DFT results

At the PET-MAD-S 1.6 (machine-learned potential) level, Au2In3Sb (space group No. 115) shows a G_H of 7.99 GPa, an E_Hill of 23.00 GPa, a single-crystal elastic constant C11 of 72.31 GPa, a single-crystal elastic constant C12 of 63.34 GPa, a single-crystal elastic constant C13 of 53.55 GPa and a single-crystal elastic constant C33 of 81.78 GPa.
According to r²SCAN, the (101) surface of NiAuIn4 (space group P4/mmm) (3.7 Å film) has a γ_surf of 0.74 J m-2.